Calculated properties

crystal & symmetry & theory & result \\
\hline
orthorhombic strontium zirconium oxide & Pnma & BEEF-vdW & calculated least direct gap 3.79 eV \\
NdVO4 (neodymium orthovanadate) & I41/amd & revPBE & highest phonon at Γ with LO-TO splitting 901 cm⁻¹ \\